At the DFT (PBEsol) level, the (100) surface of GdNiSi (space group P4/nmm) (10.1 Å film) shows a work function Φ of 3.29 eV.
According to PBE+D3(BJ), an ultrathin sheet of SnSSe (space group P3m1) (3 layers thick) (remark: doubtful) has an EA of 5.02 eV.
At the DFT-LDA level, TiTaGe$_2$Si$_2$ (space group F222) shows a mean density of states in a window of roughly ±0.2 eV centred on E$_F$ of 0.273 states/eV per atom.
At the DFT (PBE) level, WNb$_3$S$_7$Se (space group P3m1) (remark: doubtful) shows a mean density of states in a window of roughly ±0.4 eV centred on E$_F$ of 0.531 states/eV per atom.